{"formula": "AgO6TaW", "sg": "#46", "xc": "r2SCAN+rVV10", "enthalpy of formation [eV/atom]": -2.24}
{"formula": "bismuth iridate", "sg": "#227", "xc": "r²SCAN", "enthalpy of formation [eV/atom]": -1.11}
{"formula": "FeO6Si2Zn", "sg": "#15", "xc": "r2SCAN+rVV10", "enthalpy of formation [eV/atom]": -2.42}
{"formula": "Al16Ru7Zr6", "sg": "#225", "xc": "r²SCAN", "enthalpy of formation [eV/atom]": -0.70}
{"formula": "alpha-molybdenum disilicide", "sg": "#139", "experimental value": "formation enthalpy = -131.4 kJ/mol (298 K)", "xc": "r²SCAN", "enthalpy of formation [eV/atom]": -0.47}
{"formula": "HoNi5Zn7", "sg": "Imm2", "xc": "r²SCAN", "enthalpy of formation [eV/atom]": -0.31}
{"formula": "F6Rb2W", "sg": "#164", "xc": "r2SCAN+U", "enthalpy of formation [eV/atom]": -2.97}
{"formula": "CaPtZn2", "sg": "#62", "xc": "r²SCAN", "enthalpy of formation [eV/atom]": -0.68}
{"formula": "Zr6N", "sg": "P-3m1", "xc": "r²SCAN", "enthalpy of formation [eV/atom]": -0.55}
{"formula": "MgCd5P2Cl6", "sg": "P-3m1", "xc": "r2SCAN+rVV10", "enthalpy of formation [eV/atom]": -1.13}
{"formula": "chalcopyrite CuBSe2", "sg": "I-42d", "case": "no spin", "xc": "r2SCAN+rVV10", "enthalpy of formation [eV/atom]": -0.19}
{"formula": "Mg2S8Sc3Ti", "sg": "#166", "xc": "r²SCAN", "enthalpy of formation [eV/atom]": -1.94}